Computed values

| crystal | case | functional | remark | gas-phase electronic contribution to ΔG‡ at 25 °C [kJ mol⁻¹] | continuum solvation term of the activation Gibbs energy ΔG‡ at 25 °C [kJ mol⁻¹] | ZPE correction to the activation free energy at 25 °C [kJ mol⁻¹] | thermal enthalpy contribution to ΔG‡ at 25 °C [kJ mol⁻¹] | entropic barrier −TΔS‡ at 25 °C [kJ mol⁻¹] |
|---|---|---|---|---|---|---|---|---|
| aqueous-phase scission of the silicon–nitrogen bond in Si(NH2)3-N(CH3)SiH3 (a molecular model for SiCN) by the HF2⁻ ion | microsolvated by 3 extra waters, 1 mol/L etchant, associative route | ωB97M-V/SMD//B3LYP-D4 | this method missed its lab check; probably overstates the barrier, as another protonated group would leave first; ωB97M-V's Si-N barriers are far below those from measured etch rates | 85.4 | -22.1 | -4.0 | -0.8 | 4.0 |
| the aqueous cleavage of the Ge-H bond of GeH(GeH3)2-H (a cluster model of germanium) by water | 1 further explicit water, in pure water, direct path with no adduct | ωB97M-V/SMD//B3LYP-D4 | this method missed its lab check; ωB97M-V's barriers for Ge and SiGe are far above those from measured etch rates | 183.7 | -6.4 | -3.2 | -2.1 | 39.8 |
| aqueous cleavage of the B-N bond of B(OH)2-NHBH2 (a cluster model of boron nitride) by HF2⁻ | microsolvated by 3 extra waters, 1 mol/L etchant, associative route | ωB97M-V/SMD//B3LYP-D4 | this method missed its lab check | -43.9 | 51.1 | 3.7 | -1.4 | 54.9 |
| aqueous oxidation of the Si-C bond of SiF3-CH3 (a cluster model of a low-k organosilicate) by H2O2 with F⁻ | 3 extra waters included explicitly, relative to the preassociated etchant at 1 M, multistep oxidation path | ωB97M-V/SMD//B3LYP-D4 | this method missed its lab check; probably too high, as this functional overestimates saddles with a long O-O bond | 149.8 | -8.5 | -4.8 | -4.3 | 10.0 |
| the aqueous oxidation of the Ge-H bond of Ge(GeH3)F2-H (a cluster model of germanium) by HO2⁻ | 3 further explicit waters, etchant at 1 mol/L, multistep oxidation | ωB97M-V/SMD//B3LYP-D4 | this method missed its lab check; probably too high, as this functional overestimates saddles with a long O-O bond; ωB97M-V's barriers for Ge and SiGe are far above those from measured etch rates | 153.4 | -12.1 | -14.3 | 1.8 | -3.9 |
| cleavage of the Sn–O bond by NH3 in water for the Sn(OH)3-OSn(OH)3 cluster model of SnO2 | 3 additional explicit water molecules, 1 M etchant, pathway in which the metal first binds the incoming group | ωB97M-V/SMD//B3LYP-D4 | this method missed its lab check; the metal has fewer neighbors than in many solids, so may react far more easily than its film; the metal may hold too few waters; ωB97M-V's barriers on metals are below measured ones; forms with a further bridge, which can be much lower, were left out | 85.6 | -35.0 | 2.5 | -2.0 | 4.6 |
| the aqueous cleavage of the Si-N bond of Si(NHSiH3)2F-NHSiH3 (a cluster model of silicon nitride) by water | 3 further explicit waters, in pure water, associative path | ωB97M-V/SMD//B3LYP-D4 | this method missed its lab check; ωB97M-V's Si-N barriers are far below those from measured etch rates | 42.3 | -28.2 | 2.0 | -5.4 | 57.8 |
| Hf-N bond breaking by aqueous HCl etchant on surface-oxidized Hf nitride (surface cluster model Hf(OH)3-NHHf(OH)3) | reactants plus 3 explicit H2O, preformed etchant complex conc. 1 M, incoming group attaches to the metal first | ωB97M-V/SMD//B3LYP-D4 | this method missed its lab check; the metal has fewer neighbors than in many solids, so may react far more easily than its film; the metal may hold too few waters; ωB97M-V's barriers on metals are below measured ones; forms with a further bridge, which can be much lower, were left out | 92.8 | -34.9 | 0.1 | -3.9 | 8.5 |
| Ge–H bond scission by HF(aq) in the GeH(SiH3)F–H cluster model of SiGe | microsolvated by 3 extra waters, 1 mol/L etchant, associative route | ωB97M-V/SMD//B3LYP-D4 | this method missed its lab check; ωB97M-V's barriers for Ge and SiGe are far above those from measured etch rates | 111.1 | -25.8 | -5.4 | 1.7 | 44.2 |
| aqueous-phase hydrolysis of the Ge-Si linkage by water in the Ge(OH)2F-SiH3 cluster representing SiGe | 3 additional explicit water molecules, pure water, associative mechanism | ωB97M-V/SMD//B3LYP-D4 | this method missed its lab check; ωB97M-V's barriers for Ge and SiGe are far above those from measured etch rates | 161.2 | -20.1 | 0.3 | -3.1 | 48.7 |
| the aqueous cleavage of the Si-O bond of Si(CH2NH2)(OH)2-OSiH3 (a cluster model of a low-k film or a silane's monolayer) by HF with H3O⁺ | 3 further explicit waters, etchant at 1 mol/L, its parts already together, associative path | ωB97M-V/SMD//B3LYP-D4 | this method missed its lab check | 19.5 | 0.0 | 1.1 | -0.8 | 2.4 |
| H3PO4-mediated Si–N bond breaking with H3O⁺ participation in the SiF3-NHSiH3 cluster model of SiN_x in aqueous media | reactants plus 3 explicit H2O, preformed etchant complex conc. 1 M, associative mechanism | ωB97M-V/SMD//B3LYP-D4 | this method missed its lab check; ωB97M-V's Si-N barriers are far below those from measured etch rates | 157.8 | -90.3 | -9.0 | 3.4 | -8.1 |
| the aqueous cleavage of the Ga-N bond of Ga(OH)2(H2O)-NHGa(OH)2(H2O) (a cluster model of GaN) by NH3 | 3 further explicit waters, etchant at 1 mol/L, a path on which the metal first binds the new group | ωB97M-V/SMD//B3LYP-D4 | this method missed its lab check; the metal has fewer neighbors than in many solids, so may react far more easily than its film; the metal may hold too few waters; ωB97M-V's barriers on metals are below measured ones; forms with a further bridge, which can be much lower, were left out | 22.6 | 37.1 | -3.9 | -1.5 | 2.8 |
| the aqueous oxidation of the In-As bond of In(OH)2(H2O)-AsH2 (a cluster model of InAs) by Cl2 | 3 further explicit waters, etchant at 1 mol/L, multistep oxidation | ωB97M-V/SMD//B3LYP-D4 | this method missed its lab check; the metal has fewer neighbors than in many solids, so may react far more easily than its film; the metal may hold too few waters; ωB97M-V's barriers on metals are below measured ones | -121.6 | 76.9 | 13.4 | -5.6 | 68.0 |
| Si-Si bond breaking by H2O with the aid of F⁻(aq) for silicon modeled as a Si(SiH3)(OH)2-SiH3 cluster | microsolvated by 3 extra waters, 1 mol/L etchant, associative route | ωB97M-V/SMD//B3LYP-D4 | this method missed its lab check | -14.4 | 24.0 | 3.6 | -2.4 | 59.7 |
| aqueous cleavage of the Ge-Si bond of GeH-Si at a corner of a ten-atom cage cut from silicon and capped with H, as on a (111) face, with Si elsewhere (a cluster model of SiGe) by HF | 3 additional explicit water molecules, 1 M etchant, direct pathway without adduct formation | ωB97M-V/SMD//B3LYP-D4 | this method missed its lab check; ωB97M-V's barriers for Ge and SiGe are far above those from measured etch rates | 197.7 | -57.3 | -3.8 | 4.5 | 42.9 |
| aqueous oxidation of the Si-Si bond of SiH2(OH)-SiH2BH3⁻ (a cluster model of boron-doped silicon) by HO2⁻ | reactants plus 3 explicit H2O, etchant conc. 1 M, multistep oxidative route | ωB97M-V/SMD//B3LYP-D4 | this method missed its lab check; continuum solvation is poor at so high a charge | 187.0 | -199.5 | 10.5 | -2.5 | 58.5 |
| Si–C scission (cluster: Si(OH)2F-CH3, model for: low-k SiCOH, etchant: aq. F⁻) | microsolvated by 3 extra waters, 1 mol/L etchant, associative route | ωB97M-V/SMD//B3LYP-D4 | this method missed its lab check | 29.5 | 75.5 | 5.0 | -7.2 | 69.7 |
| reaction of the silicon oxynitride model cluster Si(OSiH3)2(NH2)-NHSiH3 with HF and H3O⁺ in water to break the Si–N bond | reactants plus 3 explicit H2O, preformed etchant complex conc. 1 M, associative mechanism | ωB97M-V/SMD//B3LYP-D4 | this method missed its lab check; probably overstates the barrier, as another protonated group would leave first; another path, with a much lower barrier, may be taken instead; ωB97M-V's Si-N barriers are far below those from measured etch rates | 45.1 | 1.6 | -10.0 | 2.4 | -7.6 |
| aqueous cleavage of the Si-O bond of SiH3-OSiH3 (a cluster model of hydrogen silsesquioxane) by water (helped by H3PO4) | 3 additional explicit water molecules, 1 M etchant, direct pathway without adduct formation | ωB97M-V/SMD//B3LYP-D4 | this method missed its lab check | 42.2 | -16.2 | 0.0 | -0.9 | 51.9 |
| Si–H bond cleavage in the silicon cluster model SiH2(SiH3)-H by HF2⁻ in aqueous solution | microsolvated by 3 extra waters, 1 mol/L etchant, associative route | ωB97M-V/SMD//B3LYP-D4 | this method missed its lab check | -23.8 | 48.7 | 1.3 | 1.6 | 44.6 |
| the aqueous cleavage of the Si-O bond of SiF3-OSi(OH)F2 (a cluster model of SiO2) by HF with H3O⁺ | 3 further explicit waters, etchant at 1 mol/L, its parts already together, associative path | ωB97M-V/SMD//B3LYP-D4 | this method missed its lab check | 49.8 | -85.1 | 16.5 | -2.1 | 61.4 |
| the aqueous cleavage of the Si-O bond of Si(OSiH3)2(CH3)-OSiH3 (a cluster model of a low-k organosilicate) by OH⁻ | 3 further explicit waters, etchant at 1 mol/L, associative path | ωB97M-V/SMD//B3LYP-D4 | this method missed its lab check | -91.0 | 69.3 | 15.9 | -5.1 | 66.7 |
| aqueous cleavage of the Si-O bond of SiF2-O in the ring SiF2O(SiH2O)2 (a cluster model of strained SiO2) by water (helped by H3PO4) | microsolvated by 3 extra waters, 1 mol/L etchant, associative route | ωB97M-V/SMD//B3LYP-D4 | this method missed its lab check | -66.8 | 47.6 | 10.0 | -2.0 | 61.2 |
| aqueous cleavage of the Si-O bond of Si(CH2NH2)(OH)2-OSiH3 (a cluster model of a low-k film or a silane's monolayer) by acid hydrolysis with H3O⁺ | microsolvated by 3 extra waters, 1 mol/L etchant, associative route | ωB97M-V/SMD//B3LYP-D4 | this method missed its lab check | 106.5 | -47.9 | 3.4 | -5.1 | 12.6 |
| aqueous cleavage of the Si-Ge bond of Si(OSiH3)3-GeH3 (a cluster model of SiGe under its native oxide) by F⁻ | microsolvated by 3 extra waters, 1 mol/L etchant, associative route | ωB97M-V/SMD//B3LYP-D4 | this method missed its lab check; rough, as its top isn't a saddle; ωB97M-V's barriers for Ge and SiGe are far above those from measured etch rates | -34.1 | 2.3 | 13.0 | -1.7 | 63.2 |
| HCl-mediated Ge–O cleavage of Ge(OH)3-OSiH3 in water (cluster model for the oxide of SiGe) | reactants plus 3 explicit H2O, preformed etchant complex conc. 1 M, associative mechanism | ωB97M-V/SMD//B3LYP-D4 | this method missed its lab check | -121.4 | 88.9 | 8.2 | 1.4 | 53.0 |
| aqueous cleavage of the Ge-Ge bond of GeH2(GeH3)-GeH3 (a cluster model of germanium) by HF with HCl | 3 additional explicit water molecules, 1 M preassociated etchant, direct pathway without adduct formation | ωB97M-V/SMD//B3LYP-D4 | this method missed its lab check; ωB97M-V's barriers for Ge and SiGe are far above those from measured etch rates | 102.8 | 15.4 | -4.7 | 5.4 | 43.8 |
| reaction of the F⁻ anion with Ga(OH)2(H2O)–NHGa(OH)2(H2O) (model compound for GaN) that cleaves the Ga–N linkage in water | 3 additional explicit water molecules, 1 M etchant, pathway in which the metal first binds the incoming group | ωB97M-V/SMD//B3LYP-D4 | this method missed its lab check; the metal has fewer neighbors than in many solids, so may react far more easily than its film; the metal may hold too few waters; ωB97M-V's barriers on metals are below measured ones; forms with a further bridge, which can be much lower, were left out | 71.8 | -12.8 | -7.6 | -1.2 | 2.6 |
| the aqueous cleavage of the Si-Ge bond of SiH(OH)2-GeH3 (a cluster model of SiGe) by HF2⁻ | 3 further explicit waters, etchant at 1 mol/L, associative path | ωB97M-V/SMD//B3LYP-D4 | this method missed its lab check; ωB97M-V's barriers for Ge and SiGe are far above those from measured etch rates | -79.5 | 59.5 | 11.9 | -1.0 | 54.7 |
| H3PO4-assisted hydrolysis of the Ge–Si bond in the SiGe cluster model GeH2(SiH3)-SiH3 in aqueous solution | 3 additional explicit water molecules, 1 M etchant, direct pathway without adduct formation | ωB97M-V/SMD//B3LYP-D4 | this method missed its lab check; ωB97M-V's barriers for Ge and SiGe are far above those from measured etch rates | 131.5 | 28.8 | -6.4 | 0.8 | 52.4 |
| aqueous cleavage of the Ga-O bond of Ga(OH)2(H2O)-OIn(OH)2(H2O) (a cluster model of an oxide of In, Ga, Zn or Sn, such as IGZO or ITO) by H2O2 (keeping its O-O bond) | 3 additional explicit water molecules, 1 M etchant, pathway in which the metal first binds the incoming group | ωB97M-V/SMD//B3LYP-D4 | this method missed its lab check; the metal has fewer neighbors than in many solids, so may react far more easily than its film; the metal may hold too few waters; ωB97M-V's barriers on metals are below measured ones; forms with a further bridge, which can be much lower, were left out | 50.1 | -13.6 | -2.2 | -3.6 | 7.8 |